Simulation summary

GAM predicts that Mg3Zn2O5 in R-3m (+1.6% biaxial strain in the (0001) plane, other dimensions held) has a calculated band gap of 2.65 eV.
r²SCAN gives AgF6MgNa in P312 (remark: doubtful: the cells may be in different spin or electronic states, so their differences needn't come from the stated change) a lowest zone-center optical phonon frequency (negative if imaginary) of -142.3 cm-1.
r²SCAN predicts that CuNbNi6 in Cmmm ((001) biaxial strain, ε = -3%) has a lowest zone-center optical phonon frequency (negative if imaginary) of 107.4 cm-1.
HSE12s gives wurtzite magnesium telluride in P6_3mc ((0001) biaxial strain, ε = +0.75%) a lowest zone-center optical phonon frequency (negative if imaginary) of 42.72 cm-1.
HISS predicts that MgS2Zn in Pna2_1 ((001) biaxial strain, ε = +1%) has a calculated band gap of 4.46 eV.
HSE06+D3(BJ) predicts that Hg2BrI in P42cm has a DOS within ~0.2 eV of EF of 0.709 states/eV per atom.
LDA gives CaS2Y in P4/mmm an elastic Debye temperature θD of 459.2 K.
HSE predicts that infinite-layer CaCuO2 (under uniaxial strain of -0.75% in the [110] direction) has a cell volume per atom of 11.7 Å³ per atom.
TASK predicts that Ba2MgCu in R3m has a DOS within ~0.2 eV of EF of 0.826 states/eV per atom and a mean magnitude of the group velocity on the Fermi surface of 3.865 10⁵ m/s.
HSE gives AlN5Sc2Y2 in Immm a cell volume per atom of 12.2 Å³ per atom.
PET-OMat-S (machine-learned potential) predicts that AgCuGePbS3Se in P1 has a formation energy of -0.31 eV per atom.
r²SCAN gives CaBiAsO6 in P312 (+1% biaxial strain in the (11-20) plane) an E(ε) − E(0) of 1.348 meV per atom and a mean in-plane stress σ∥ (positive = tensile) of 1.628 GPa.
HSE gives Sc2PtGa3 in P3m1 a C33 of 100.3 GPa, a C44 of 65.32 GPa, a ν (Hill average) of 0.292, an aggregate compressional wave velocity VP of 4.614 km/s, a polycrystalline transverse sound velocity of 2.501 km/s and an elastic Debye temperature θD of 316.7 K.
HSE gives AlCu2InSe4 in I-4 ((001) biaxial strain, ε = -0.75%) a unit-cell edge length a of 5.691 Å, a c of 11.48 Å, a mass per unit volume of 5.223 g cm⁻³, a mean nearest-neighbor separation of 2.440 Å, a minimum first-shell distance around In of 2.595 Å and a longest In bond length in the first coordination shell of 2.595 Å.
GGA-PBEsol gives As2CsCu3K2 in R-3m a polycrystalline transverse sound velocity of 1.803 km/s and an elastic Debye temperature θD of 204.1 K.
GGA-PBEsol predicts that Ag3AlB8 in P6/mmm (remark: without LO-TO splitting) has a maximum zone-center phonon frequency (no LO-TO splitting) of 810 cm-1.